DFT-r2SCAN gives an O atom (bonded to 2 In and 2 Zn; 2.96 Å from the defect) at an O vacancy with one H 2.2 Å away (charge -1; as H on metal; the missing O was bonded to 4 Zn; the metals nearest to the vacant site are Zn at 1.6 Å, Zn at 1.6 Å, Zn at 1.9 Å, Zn at 2.3 Å and Zn at 3.4 Å) in non-crystalline In-Zn oxide of metal composition In:Zn = 1:5 (remark: such values missed their lab check; a learned potential made the glass; it may ionize in a larger cell; metals trap two of the electrons, and in HSE06 such forms are almost never as stable as charge +1) a quadrupole coupling C_Q of ¹⁷O of 2.91 MHz and a field-gradient asymmetry η of 0.11. r2SCAN + T-matrix predicts that a vacancy on P's site in zinc-blende AlP (space group F-43m) (charge +3) (remark: not checked against measurements; the defect's scattering is probably a little low; a charged defect's resonance can depend on the cell's size; a lower structure may have been missed; this charge state may not be the stable one) has a lowest resonant phonon-scattering frequency (sharp or broad, from the scattering phase shifts) of 4.3 THz. HSE06 ΔSCF on r2SCAN geometries gives a Ga atom (neighbours O at 1.91, 1.93, 1.98, 2.00 and 2.13 Å; H at 1.73 Å; nearest metal Ga at 2.72 Å; 1.73 Å from the defect) at an O vacancy with one H 2.8 Å away (charge -1; as H on metal; the missing O was bonded to 3 In; the metals nearest to the vacant site are In at 1.9 Å, In at 2.0 Å, In at 2.5 Å, In at 3.1 Å and In at 3.2 Å) in non-crystalline In–Ga–Zn oxide with [In]:[Ga]:[Zn] = 4:2:3 (remark: not checked against measurements; a learned potential made the glass; metals trap two of the electrons, and in HSE06 such forms are almost never as stable as charge +1; without the cell's charged background, about 0.2 eV higher per unit of positive charge) a core-level Ga 2p binding-energy shift (relative to its element's mean in the defect-free film) of -0.57 eV. DFT-r2SCAN predicts that Ca/Ti co-substituted wurtzite GaN with cation-site fractions of 8.33% Ca and 8.33% Ti ((0001) film, 0% biaxial strain, one Ga40Ca4Ti4N48 SQS, single-domain) (remark: not checked against measurements) has a piezoelectric constant e33 of 1.09 C/m², a piezoelectric constant e31 of -0.31 C/m², a piezoelectric constant e15 of -0.27 C/m² and a piezoelectric constant e31,f of a clamped film of -0.68 C/m².